Computed values

zinc-blende InP (F-43m), point defect Au_{In}, M_tot = 2 μ_B at q = 0, M_tot = 1 μ_B at q = -1 by DFT-r2SCAN (remark: the spin is unsure; this method missed its lab check) -> transition level above valence band (0/-1) 0.36 eV, transition level below conduction band (0/-1) 0.67 eV
isolated H⁰–Lu⁰ atom pair, lowest-lying state found, unrestricted orbitals by scalar-relativistic r2SCAN -> net number of unpaired spins (0.07 Å apart) 2, net number of unpaired spins (0.1 Å apart) 2, net number of unpaired spins (0.125 Å apart) 2, net number of unpaired spins (0.15 Å apart) 2, net number of unpaired spins (0.2 Å apart) 2, net number of unpaired spins (0.25 Å apart) 2